Q: What does transition-state theory on ωB97M(2)//PBE0-D3(BJ) give for the gas-phase reaction BCl2(OtBu) → BCl2(OH) + Me2C=CH2 (remark: not checked against measurements)?
A: The common logarithm of the unimolecular rate coefficient in the high-pressure limit (s⁻¹), 200 °C is -7.7, the common logarithm of the unimolecular rate coefficient in the high-pressure limit (s⁻¹), 300 °C is -3.8 and the common logarithm of the unimolecular rate coefficient in the high-pressure limit (s⁻¹), 400 °C is -1.1.